formula	symmetry	case	method	result
monoclinic Ag1 Cl2 F4 Fr1 Sn1	C2	+0.8% biaxial strain parallel to (001)	PBEsol	electron effective mass 0.62 m_0
hexagonal intermetallic Li4Zn3	P6/mmm	-	r2SCAN	average volume per atom 15.7 Å³/atom
monoclinic intermetallic NbMo4PtAl2	Pm	-	HSE06	ΔEf -0.26 eV/atom
TaPd6Al	P4/mmm	-	PET-OMat-S (machine-learned potential)	elastic stiffness c44 96.23 GPa; VRH Poisson's ratio 0.295; longitudinal sound velocity vl (polycrystalline) 4.911 km s⁻¹; isotropic aggregate VS 2.646 km s⁻¹; Debye characteristic temperature from elastic data 354.9 K